{"compound": "CuTaNbSb3", "space_group": "I212121", "method": "r²SCAN", "average DOS within approximately ±0.4 eV of the Fermi level [states/eV per atom]": 0.523}
{"compound": "Zn3Mg2Se3Te2", "space_group": "No. 160", "method": "SevenNet-0 (machine-learned potential)", "Voigt–Reuss–Hill shear modulus [GPa]": 18.16, "E_VRH [GPa]": 48.19, "elastic tensor component C11 [GPa]": 74.13, "elastic tensor component C12 [GPa]": 33.75, "elastic tensor component C13 [GPa]": 29.93, "elastic tensor component C33 [GPa]": 81.78}
{"compound": "ZnPbIn2Cl6", "space_group": "No. 148", "method": "r²SCANh", "computed VBM–CBM gap [eV]": 3.52}
{"compound": "Ti3TaP4", "space_group": "No. 5", "system": "at 16 GPa", "method": "PBEsol", "volume per atom [Å3/atom]": 13.9}
{"compound": "Re2TiS4Se2", "space_group": "No. 156", "system": "at 1 GPa", "method": "r²SCAN+D3(BJ)", "cell length a [Å]": 3.322, "c lattice constant [Å]": 18.40, "mass density [g/cm3]": 6.670, "nearest-neighbor distance averaged over all atoms [Å]": 2.434, "d_min(Se–first shell) [Å]": 2.518, "distance from selenium to the furthest atom in its first coordination sphere [Å]": 2.523}
{"compound": "In2CO", "space_group": "R-3m", "system": "+0.8% biaxial strain in the (0001) plane", "method": "r²SCAN", "average DOS within approximately ±0.2 eV of the Fermi level [states/eV per atom]": 0.096, "E(ε) − E(0) [meV per atom]": 1.453, "⟨σ_∥⟩ (tension positive) [GPa]": 2.127}
{"compound": "In2Pt", "space_group": "No. 140", "method": "MACE-MPA-0 (machine-learned potential)", "elastic tensor component C44 [GPa]": 23.08, "VRH Poisson's ratio": 0.337, "longitudinal wave speed c_L in a polycrystal [km s⁻¹]": 3.400, "speed of sound (shear waves, polycrystal) [km s⁻¹]": 1.686, "Θ_D (elastic) [K]": 204.2}
{"compound": "HgS", "space_group": "No. 160", "method": "PBEsol", "Voigt–Reuss–Hill shear modulus [GPa]": 15.71, "E_VRH [GPa]": 43.36, "elastic tensor component C11 [GPa]": 83.22, "elastic tensor component C12 [GPa]": 52.74, "elastic tensor component C13 [GPa]": 43.80, "elastic tensor component C33 [GPa]": 92.99}